Calculated properties

crystal, symmetry, system, method, remark, substitution energy [eV]
NiMgCaGe2, "I-4m2, No. 119", "zirconium substituting for calcium, sublattice concentration 1/5", r2SCAN meta-GGA, -, 0.26
B2 HgCa, -, "indium substituting for mercury, sublattice concentration 1/16", SevenNet-0 (machine-learned potential), -, 0.15
SnPb5SSe5, "P1, No. 1", "antimony substituting for lead (site 4 of 5), sublattice concentration 1/15", DFT (PBEsol), doubtful, 0.89
Ti4VC2N3, R3m, "Sn substituting for Ti (site 1 of 4), 1 in 16", HSE06 hybrid DFT, -, 7.06
GaZnCoRh, "F-43m, No. 216", "lead substituting for gallium, sublattice concentration 1/8", MACE-MPA-0 (machine-learned potential), -, 2.10
Sc5AgSe8, I-4m2, "Zr substituting for Sc (4-fold site), 1 in 10", PET-OMAD-S+D3(BJ) (machine-learned potential), -, 1.47
Al2HfMg, "P4/mmm, No. 123", "silver substituting for magnesium, sublattice concentration 1/8", r2SCAN+SOC, doubtful, -0.16
pilsenite (Bi4Te3), "R-3m, No. 166", "lead substituting for bismuth (6-fold site), sublattice concentration 1/16", HSE06 hybrid DFT, -, -0.38
SnZn2SiAs4, "I-4, No. 82", "indium substituting for zinc (site 1 of 2), sublattice concentration 1/8", r2SCAN meta-GGA, doubtful, 1.03
AuCs2Sb, "Cmcm, No. 63", "arsenic substituting for antimony, sublattice concentration 1/8", SOGGA, doubtful: it includes the strain energy of another functional's geometry, 0.04
AlGa9Mg2, "P4/mmm, No. 123", "zinc substituting for gallium (site 1 of 4), sublattice concentration 1/18", r2SCAN meta-GGA, -, -0.11
In4P3Sb, "Pmm2, No. 25", "silicon substituting for indium (next to 2 P and 2 Sb), sublattice concentration 1/16", DFT (PBEsol), -, 0.93
Sc9In3N2, P-3m1, "Bi substituting for In (site 2 of 2), 1 in 6", BEEF-vdW, -, 0.23
hexagonal CsAlF4, P-62m, "Ga substituting for Al, 1 in 6", r2SCAN meta-GGA, -, 3.82
rock-salt silver(I) bromide, -, "oxygen substituting for bromine, sublattice concentration 1/16", MACE-MPA-0 (machine-learned potential), -, 1.02
SnHgCu2SSe3, "Cm, No. 8", "indium substituting for tin, sublattice concentration 1/4", HSE06 hybrid DFT, -, 0.02
La2Ni3IrGe4, P-4m2, "Mn substituting for Ni (5-fold site), 1 in 12", SevenNet-l3i5 (machine-learned potential), -, 1.04
copper(I) dicyanamide, "Cmcm, No. 63", "iridium substituting for copper, sublattice concentration 1/6", rVV10, -, 2.79
InCuLa, "P31m, No. 157", "lead substituting for indium, sublattice concentration 1/9", PBEsol+D3(BJ), doubtful: it includes the strain energy of another functional's geometry, 0.11
AlGaCa2, "Cmcm, No. 63", "indium substituting for aluminum, sublattice concentration 1/8", DFT (PBEsol), -, -0.22
Cu2CaGeS4, "I-42m, No. 121", "phosphorus substituting for sulfur, sublattice concentration 1/16", PET-OMat-S (machine-learned potential), -, 1.20
Sc2S2Se, Immm, "Ti substituting for Sc, 1 in 18", r2SCAN+D3(BJ), -, 1.95
Zn6Cr, "I4/mmm, No. 139", "aluminum substituting for zinc (site 1 of 2), sublattice concentration 1/24", vdW-DF-cx, doubtful: it includes the strain energy of another functional's geometry, -0.71
Cd8S4SeTe3, "Pm, No. 6", "oxygen substituting for sulfur (site 2 of 4), sublattice concentration 1/8", HSE06 hybrid DFT, -, 0.30
3R beta-CuCNS, -, "bromine substituting for sulfur, sublattice concentration 1/8", HSE06 hybrid DFT, doubtful: it includes the strain energy of another functional's geometry, 3.62
La5In3O, Fmmm, "Pb substituting for In (9-fold site), 1 in 12", HSE06 hybrid DFT, -, -0.50
LuLiC2O6, "R-3, No. 148", "barium substituting for lutetium, sublattice concentration 1/4", r2SCAN meta-GGA, -, 3.98
SnPbMgS3, "P3m1, No. 156", "aluminum substituting for tin (site 1 of 2), sublattice concentration 1/8", r2SCAN+rVV10+SOC, -, -1.09
Ga2AuPt, "P-3m1, No. 164", "silver substituting for gold, sublattice concentration 1/9", SG4, doubtful: it includes the strain energy of another functional's geometry, 0.53
Zr2HfSe3Te3, -, "bromine substituting for tellurium (site 3 of 3) in a sheet, sublattice concentration 1/9", r2SCAN meta-GGA, -, -0.91
barium metaniobate, "Pbam, No. 55", "lead substituting for niobium, sublattice concentration 1/8", DFT-LDA, doubtful: it includes the strain energy of another functional's geometry, 9.31
Ti3Nb13, Amm2, "Sn substituting for Nb (site 3 of 7), 1 in 26", r2SCAN+SOC, doubtful: it includes the strain energy of another functional's geometry, -0.79